Simulation summary

SiMe3Cl adsorbed on amorphous SiO2 with 4.1 Si-CH3 per nm², coverage 0.69 per nm², intact
functional: ωB97M-V//r2SCAN+rVV10
remark: not checked against measurements; one small patch, and a learned potential made the glass
E_ads (negative for stable adsorption): -0.50 eV

Si(OH)(OtBu)3 adsorbed on hydroxylated α-Al2O3(0001), with 15.3 bridging OH per nm², coverage 0.73 per nm², intact
functional: RPBE-D3//r2SCAN+rVV10
remark: not checked against measurements
E_ads (negative for stable adsorption): -1.51 eV

SiMe3Cl adsorbed on β-Si3N4(0001) with 6.0 OH and 6.0 NH per nm², coverage 0.67 per nm², intact
functional: r2SCAN+rVV10
remark: not checked against measurements; the surface is metastable, as it has a lower form
E_ads (negative for stable adsorption): -0.46 eV

Si2H6 on clean monoclinic HfO2(-111), coverage 0.76 per nm², intact
functional: rev-vdW-DF2//r2SCAN+rVV10
remark: not checked against measurements; at best metastable, as a reacted form is lower in r2SCAN+rVV10
E_ads (negative for stable adsorption): -0.82 eV

H2 on the Si-terminated (021) facet of TiSi2 in the C49 structure (axis convention a < c < b)
functional: RPBE//rev-vdW-DF2
remark: the same calculation in rev-vdW-DF2 missed its lab check
adsorption energy (negative values indicate binding): 0.01 eV

adsorbed NH3 on Ru(0001) (cyclopentadienyl precoverage 1.3 nm⁻²), 1.59 nm² cell
functional: r2SCAN+rVV10//rev-vdW-DF2
remark: the same calculation in rev-vdW-DF2 missed its lab check on clean surfaces
adsorption energy (negative values indicate binding): -1.14 eV

imidazole adsorbed on amorphous Si2N2O with 1.7 NH2, 3.4 OH and 3.4 NH per nm², coverage 0.85 per nm², intact
functional: ωB97M-V//r2SCAN+rVV10
remark: not checked against measurements; one small patch, and a learned potential made the glass; the surface is metastable, as it has a lower form
E_ads (negative for stable adsorption): -0.86 eV

aniline adsorbed on Si0.5Ge0.5(100)-(2×1), with one H on each dimer atom, coverage 0.82 per nm², intact
functional: r2SCAN+rVV10
remark: not checked against measurements; one random arrangement of the alloy
E_ads (negative for stable adsorption): -0.40 eV

Hf(OMe)4 adsorbed on W(110), with half a layer of O in threefold hollows (2×1), coverage 0.88 per nm², intact
functional: r2SCAN+rVV10
remark: not checked against measurements; counts from the monomer, though the vapour can be largely dimers
E_ads (negative for stable adsorption): -2.62 eV

CO on the (211) surface of iridium precovered with 3.7 oxygen atoms per nm², 1.09 nm² cell
functional: r2SCAN+rVV10//rev-vdW-DF2
remark: the same calculation in rev-vdW-DF2 missed its lab check on clean surfaces
adsorption energy (negative values indicate binding): -2.27 eV
adsorption energy relative to that on the clean surface (positive = destabilized): 0.44 eV

HBr adsorbed on bare Cu(111), coverage 1.14 per nm², intact
functional: vdW-DF2
remark: the same calculation in r2SCAN+rVV10 missed its lab check; at best metastable, as a reacted form is lower in r2SCAN+rVV10
E_ads (negative for stable adsorption): -0.20 eV

Hf(NEtMe)4 adsorbed on Mo(110), with half a layer of O in threefold hollows (2×1), coverage 0.55 per nm², intact
functional: rev-vdW-DF2
remark: not checked against measurements; at best metastable, as a reacted form is lower in r2SCAN+rVV10
E_ads (negative for stable adsorption): -1.80 eV